Computed values

[PBE0] wurtzite AlN [P63mc]: calculated smallest direct gap = 6.263 eV; vs observed: band gap 6.2 eV (adamantine, 300 K)